- electron-induced fragmentation of gas-phase OsCl into Cl⁺, a neutral osmium atom and 2 outgoing electrons: r²SCAN-D4//ωB97X-D3(BJ) (remark: not checked against measurements; includes a large, rough spin-orbit shift) thermodynamic threshold energy at 0 K 16.99 eV
- gas-phase dissociative ionization e⁻ + GaMe(NMe3) → GaMe⁺ + NMe3 + 2 e⁻: r²SCAN-D4//ωB97X-D3(BJ) (remark: not checked against measurements) thermodynamic threshold energy at 0 K 8.23 eV